First-principles data

An ordered monolayer of the carboxylic acid C3H6O2 (R-COOH → RCOO* + ½ H2, R = ethyl) on bare Cu(100) (4.51 molecules per nm², 2 per cell) was studied in optB88-vdW on rev-vdW-DF2 geometries (remark: not checked against measurements; noisy by about 0.05 eV), where its work function of the uncoated surface equals 4.83 eV.